| crystal | method | remark | lattice thermal conductivity at 300 K [W m⁻¹ K⁻¹] |
|---|---|---|---|
| amorphous Co58B33Mn9 | DFT-r2SCAN | a learned potential made the glass; this method failed its lab check | 0.89 |
| amorphous Co0.53Fe0.27Zr0.14Si0.06 alloy | DFT-r2SCAN | a learned potential made the glass; some cells are partly ordered; this method failed its lab check | 0.79 |
| amorphous Fe74.8B18Co5Nb2Ag0.2 | DFT-r2SCAN | a learned potential made the glass; this method failed its lab check | 0.92 |
| amorphous Fe0.63Ni0.23Hf0.14 alloy | DFT-r2SCAN | a learned potential made the glass; this method failed its lab check | 0.69 |